First-principles data

formula  system  theory  remark  static permittivity perpendicular to c (at fixed strain)  static permittivity along c (at fixed strain)
wurtzite GaN co-doped with Zn (8.33% of cation sites) and Zr (8.33% of cation sites)  (0001)-oriented film at 0% biaxial strain, single Ga40Zn4Zr4N48 special quasirandom structure  DFT-LDA  not checked against measurements  10.65  13.29
wurtzite AlN with B on 4.17% of the cation sites  (0001) film at -3% biaxial strain, one quasi-random Al46B2N48 cell  r²SCAN+rVV10  not checked against measurements  7.50  8.89
wurtzite-type GaN with boron substituted on 16.7% of the cation sites  (0001)-oriented film at +2% biaxial strain, single Ga40B8N48 special quasirandom structure  DFT (PBEsol)  not checked against measurements  11.37  11.68
wurtzite-type GaN with indium substituted on 33.3% of the cation sites  (0001)-oriented film at +1% biaxial strain, single Ga32In16N48 special quasirandom structure  r²SCAN+rVV10  not checked against measurements  11.03  12.05